Simulation summary

compound; space group; case; theory; density of states within about 0.2 eV of the Fermi level [states/eV per atom]
Pt2ZrSeTe5; P3m1; -; PBE+D3(BJ); 0.309
GeTaCSn; P3m1; at 12 GPa; GGA-PBEsol; 0.632